Simulation summary

aq. reaction producing SiH2F(OH) + GeH(SiH3)3 from HF + Ge(SiH3)3(SiH2OH), undissociated species, c = 1 mol/L, pure H2O as implicit solvent only by DLPNO-CCSD(T)/CBS//B3LYP-D4 plus ωB97M-V/SMD solvation (remark: checked against only a few measurements; the continuum hydrates HF too weakly) -> ΔG of reaction (25 °C) -119.4 kJ mol⁻¹
aqueous reaction Si(CH3)(OCH3)2(CH2OC(O)(C(CH3)(=CH2))) + H2O → Si(OH)(CH3)(OCH3)(CH2OC(O)(C(CH3)(=CH2))) + CH3OH, undissociated species, c = 1 mol/L, pure H2O as implicit solvent only by r²SCAN-D4/SMD//B3LYP-D4 (remark: checked against only a few measurements) -> ΔG of reaction (25 °C) -11.5 kJ mol⁻¹
the aqueous reaction H2O + P(O)(OH)2(OB(OH)2) → H3PO4 + B(OH)3, undissociated molecules at 1 mol/L in pure water, no explicit solvent by ωB97M-V/C-PCM//B3LYP-D4 (remark: checked against only a few measurements) -> ΔG of reaction (25 °C) -17.5 kJ mol⁻¹
aq. reaction producing H2SO4 + SiH(OH)(SiH3)2 from S(O)2(OH)(OOH) + SiH2(SiH3)2, undissociated species, c = 1 mol/L, pure H2O as implicit solvent only by ωB97M-V/C-PCM//B3LYP-D4 (remark: checked against only a few measurements) -> ΔG of reaction (25 °C) -417.4 kJ mol⁻¹
H2O2 + Y(OH)2(OY(OH)2(H2O))(H2O) = Y(OH)2(OOH)(H2O) + Y(OH)3(H2O) (aqueous, left to right), undissociated species, c = 1 mol/L, pure H2O as implicit solvent only by LC-ωPBE-D3(BJ)/SMD//B3LYP-D4 (remark: checked against only a few measurements) -> ΔG of reaction (25 °C) 34.1 kJ mol⁻¹
the aqueous reaction Br2 + InCl2(SbH2)(H2O) → SbH2Br + InBrCl2(H2O), undissociated molecules at 1 mol/L in pure water, no explicit solvent by PBE0-D3(BJ)/SMD//B3LYP-D4 (remark: checked against only a few measurements) -> ΔG of reaction (25 °C) -208.0 kJ mol⁻¹
aq. reaction producing SiF(SiH3)2(OSiH3) + H2 from HF + SiH(SiH3)2(OSiH3), undissociated species, c = 1 mol/L, pure H2O as implicit solvent only by ωB97M-V/SMD//B3LYP-D4 (remark: checked against only a few measurements; the continuum hydrates HF too weakly) -> ΔG of reaction (25 °C) -105.6 kJ mol⁻¹, electronic energy of reaction -102.0 kJ mol⁻¹
aqueous reaction H3PO4 + Zn(OH)(OSn(OH)3)(H2O)2 → Zn(OH)(OP(O)(OH)2)(H2O)2 + Sn(OH)4, undissociated species, c = 1 mol/L, pure H2O as implicit solvent only by PBE0-D3(BJ)/SMD//B3LYP-D4 (remark: checked against only a few measurements) -> ΔG of reaction (25 °C) -74.3 kJ mol⁻¹
aq. reaction producing P(O)(OH)2(OGeH2OH) + TeH(GeH3) from H3PO4 + Te(GeH3)(GeH2OH), undissociated species, c = 1 mol/L, pure H2O as implicit solvent only by PBE0-D3(BJ)/SMD//B3LYP-D4 (remark: checked against only a few measurements) -> ΔG of reaction (25 °C) 21.9 kJ mol⁻¹
the aqueous reaction H2O + Si(OSiH3)3(OP(O)(OH)2) → Si(OH)(OSiH3)2(OP(O)(OH)2) + SiH3(OH), undissociated molecules at 1 mol/L in pure water, no explicit solvent by LC-ωPBE-D3(BJ)/SMD//B3LYP-D4 (remark: checked against only a few measurements) -> ΔG of reaction (25 °C) 4.0 kJ mol⁻¹
aqueous reaction H2O2 + H12Si6 (SMILES [SiH2]1[SiH2][SiH2][SiH2][SiH2][SiH2]1) → H2O + H12OSi6 (SMILES O1[SiH2][SiH2][SiH2][SiH2][SiH2][SiH2]1), undissociated species, c = 1 mol/L, pure H2O as implicit solvent only by ωB97M-V/SMD//B3LYP-D4 (remark: checked against only a few measurements) -> ΔG of reaction (25 °C) -477.0 kJ mol⁻¹, electronic energy of reaction -492.2 kJ mol⁻¹
aq. reaction producing H2 + Ge(OH)(GeH3)3 from H2O + GeH(GeH3)3, undissociated species, c = 1 mol/L, pure H2O as implicit solvent only by LC-ωPBE-D3(BJ)/SMD//B3LYP-D4 (remark: checked against only a few measurements) -> ΔG of reaction (25 °C) 13.9 kJ mol⁻¹
reaction H2SO4 + SiF2(OH)(OSiH3) → SiF2(OH)(OS(O)2(OH)) + SiH3(OH) in aqueous solution, undissociated species, c = 1 mol/L, pure H2O as implicit solvent only by PBE0-D3(BJ)/SMD//B3LYP-D4 (remark: checked against only a few measurements) -> ΔG of reaction (25 °C) 39.7 kJ mol⁻¹
aq. reaction producing SiF3(OSiH3) + H2O from SiF3(SiH3) + H2O2, undissociated species, c = 1 mol/L, pure H2O as implicit solvent only by ωB97M-V/SMD//B3LYP-D4 (remark: checked against only a few measurements) -> ΔG of reaction (25 °C) -533.8 kJ mol⁻¹, electronic energy of reaction -551.9 kJ mol⁻¹
aq. reaction producing H2O + GeH(OH)(GeH3)(OGeH3) from H2O2 + GeH(OH)(GeH3)2, undissociated species, c = 1 mol/L, pure H2O as implicit solvent only by r²SCAN-D4/SMD//B3LYP-D4 (remark: checked against only a few measurements) -> ΔG of reaction (25 °C) -360.7 kJ mol⁻¹
transformation of Zr(OH)3(NHZr(OH)3) into Zr(OH)3(NH2) and ZrCl(OH)3 by reaction with HCl under aqueous conditions, undissociated species, c = 1 mol/L, pure H2O as implicit solvent only by PBE0-D3(BJ)/SMD//B3LYP-D4 (remark: checked against only a few measurements) -> ΔG of reaction (25 °C) -115.6 kJ mol⁻¹
reaction H2O2 + [SiH2(BH3)(SiH2OH)]⁻ → H2O + [SiH2(BH3)(OSiH2OH)]⁻ in aqueous solution, undissociated species, c = 1 mol/L, pure H2O as implicit solvent only by DLPNO-CCSD(T)/CBS//B3LYP-D4 plus ωB97M-V/SMD solvation (remark: checked against only a few measurements) -> ΔG of reaction (25 °C) -542.2 kJ mol⁻¹
HCl + Ga(OH)2(NHGa(OH)2(H2O))(H2O) = Ga(OH)2(NH2)(H2O) + GaCl(OH)2(H2O) (aqueous, left to right), undissociated species, c = 1 mol/L, pure H2O as implicit solvent only by DLPNO-CCSD(T)/CBS//B3LYP-D4 plus ωB97M-V/SMD solvation (remark: checked against only a few measurements) -> ΔG of reaction (25 °C) -78.5 kJ mol⁻¹
aq. reaction producing Si(OH)2(AsH2)(SiH3) + SiH4 from H2O + Si(OH)(AsH2)(SiH3)2, undissociated species, c = 1 mol/L, pure H2O as implicit solvent only by LC-ωPBE-D3(BJ)/SMD//B3LYP-D4 (remark: checked against only a few measurements) -> ΔG of reaction (25 °C) -91.2 kJ mol⁻¹
aq. reaction producing SiF2(OH)(ONH2) + SiH3(OH) from NH2OH + SiF2(OH)(OSiH3), undissociated species, c = 1 mol/L, pure H2O as implicit solvent only by ωB97M-V/C-PCM//B3LYP-D4 (remark: checked against only a few measurements) -> ΔG of reaction (25 °C) 23.7 kJ mol⁻¹
aq. reaction producing Si(OH)(SiH3)(OSiH3)2 + H2 from H2O + SiH(SiH3)(OSiH3)2, undissociated species, c = 1 mol/L, pure H2O as implicit solvent only by LC-ωPBE-D3(BJ)/SMD//B3LYP-D4 (remark: checked against only a few measurements) -> ΔG of reaction (25 °C) -86.9 kJ mol⁻¹
transformation of Si(OH)3(OAl(OH)2(H2O)) into Si(OH)4 and AlF(OH)2(H2O) by reaction with HF under aqueous conditions, undissociated species, c = 1 mol/L, pure H2O as implicit solvent only by LC-ωPBE-D3(BJ)/SMD//B3LYP-D4 (remark: checked against only a few measurements; the continuum hydrates HF too weakly) -> ΔG of reaction (25 °C) -38.7 kJ mol⁻¹
aqueous reaction HF + H16OSi10 (SMILES O[Si]12[SiH2][SiH]3[SiH2][SiH]([SiH2][SiH]([SiH2]3)[SiH2]1)[SiH2]2) → H17FOSi10 (SMILES O[Si]1(F)[SiH2][SiH]2[SiH2][SiH]([SiH3])[SiH2][SiH]([SiH2]2)[SiH2]1), undissociated species, c = 1 mol/L, pure H2O as implicit solvent only by r²SCAN-D4/SMD//B3LYP-D4 (remark: checked against only a few measurements; the continuum hydrates HF too weakly) -> ΔG of reaction (25 °C) -83.9 kJ mol⁻¹
aq. reaction producing Si(OH)3(CH3) + SiH3(OH) from Si(OH)2(CH3)(OSiH3) + H2O, undissociated species, c = 1 mol/L, pure H2O as implicit solvent only by LC-ωPBE-D3(BJ)/SMD//B3LYP-D4 (remark: checked against only a few measurements) -> ΔG of reaction (25 °C) 6.6 kJ mol⁻¹